DFT results

DFT-HSE06 gives monoclinic KNiFe(PO$_{4}$)$_{2}$ (P2$_{1}$/c) a magnitude of the largest Fe magnetic moment within atomic spheres of 3.97 μ_B, a magnitude of the largest Ni magnetic moment within atomic spheres of 1.73 μ_B and a magnitude of the largest O magnetic moment within atomic spheres of 0.10 μ_B.

DFT-r2SCAN gives orthorhombic Y$_{3}$Cu$_{8}$Al$_{3}$ (Immm) an Im ε$_{inter}$ at ħω = 0.5 eV of 105, an Im ε$_{inter}$ at ħω = 0.75 eV of 69, an Im ε$_{inter}$ at ħω = 1 eV of 49, an Im ε$_{inter}$ at ħω = 1.25 eV of 38, an Im ε$_{inter}$ at ħω = 1.5 eV of 28 and an Im ε$_{inter}$ at ħω = 2 eV of 14.

r2SCAN+rVV10 gives C4H8CdO6 (P21/c) an energy above the hull (EAH) of 73 meV per atom, an E$_{coh}$ of 4.45 eV per atom and a ρ$_{calc}$ of 2.42 g/cm^3.

DFT-r2SCAN gives CaPdPtGe2 (I-4m2) a total DOS at the Fermi energy calculated with SOC of 0.50 per eV per atom.